crystal, space group, case, measured, method, remark, result
tetragonal CoMgMnPt, #131, -, -, DFT-HSE06, -, density of states within about 0.4 eV of the Fermi level 0.361 states/eV per atom; spin polarisation near the Fermi level -35.21 %; largest spin moment on one atom 4.014 μB
tetragonal AlFe₅Si₄, #123, -, -, DFT-HSE06, -, density of states within about 0.2 eV of the Fermi level 0.121 states/eV per atom
orthorhombic Cr₃N₄Nb₄W, #38, -, -, r2SCAN+rVV10, doubtful: it includes the strain energy of another functional's geometry, energy of formation -0.87 eV/atom
cubic Fe, #225, +1% [111] uniaxial strain, unstrained Fe (Im-3m): saturation moment per atom = 2.22 μB (ground state), DFT (LDA), doubtful, net moment 0.28 μB/atom
rhombohedral F₆Rb₃Sb, #146, "ε_biax = +2% in the (0001) plane, all other strains zero", -, HSE06+BSE, -, binding energy of the lowest direct exciton 1.932 eV; energy of the lowest bright exciton 3.794 eV; refractive index at 589 nm with excitons 1.637
HfAg, P4/nmm, +2.25% shear strain between [100] and [001], -, DFT-HSE06, -, theoretical band gap 0.00 eV
triclinic ClISc, #1, (001)-plane biaxial strain: +1.5%, -, r2SCAN+D3(BJ), "doubtful: the average over energy may be far from the value at the Fermi level itself, and can even change the other way", density of states within about 0.4 eV of the Fermi level 0.558 states/eV per atom
monoclinic SSeSi, #14, -2% [001] uniaxial strain, -, rev-vdW-DF2, doubtful, mean electron mass 0.69 m_e
orthorhombic CrMnW, #74, -, -, PET-OMat-S (machine-learned potential), -, lowest optical phonon at the zone centre (negative if imaginary) 116.9 cm⁻¹
Lu2S3, R-3m, -, -, r2SCAN+D3(BJ), -, volume 25.0 Å³/atom
tetragonal AlO₂SY, #99, "ε_biax = -3.6% in the (001) plane, all other strains zero", -, DFT-r2SCAN, -, theoretical band gap 4.12 eV
trigonal C₂SiZr, #156, -, -, revTPSS, -, theoretical band gap 0.33 eV